First-principles data

* rearranged form of bare monoclinic HfO2(001), then modified (added HCl: 0.9 per nm²), recoil ejection of HfCl from the surface, kick along the outward normal to the group HfCl as a whole with ligands that it shared with its neighbours, which has 5 Hf-O and 1 Cl-Hf bonds to the surface and whose Hf lies 1.97 Å below the highest atom, 1.06 nm² cell at 0 K, one trajectory after a recoil of 18.75 eV, the departing fragment being the kicked atoms with any ligands that hung on them, less any that have broken away: r2SCAN molecular dynamics E⊥ of the departing fragment at 112.3 fs 5.22 eV, E⊥ of the departing fragment at 137.8 fs 3.54 eV, E⊥ of the departing fragment at 166.3 fs 2.77 eV, E⊥ of the departing fragment at 200.8 fs 2.07 eV, E⊥ of the departing fragment at 239.8 fs 1.39 eV
* initially bare Ru(0001), then modified (added O: 1.3 per nm²), recoil ejection of RuO from the surface, kick along the outward normal to the group RuO as a whole with ligands that it shared with its neighbours, which has 9 Ru-Ru and 2 O-Ru bonds to the surface and whose Ru lies 1.09 Å below the highest atom, 0.76 nm² cell at 0 K, one trajectory after a recoil of 10.3 eV, the departing fragment being the kicked atoms with any ligands that hung on them, less any that have broken away: r2SCAN molecular dynamics E⊥ of the departing fragment at 14.13 fs 8.50 eV, E⊥ of the departing fragment at 28.37 fs 6.29 eV, E⊥ of the departing fragment at 44.06 fs 4.48 eV, E⊥ of the departing fragment at 64.56 fs 2.59 eV, E⊥ of the departing fragment at 88.56 fs 2.99 eV, E⊥ of the departing fragment at 115.56 fs 1.18 eV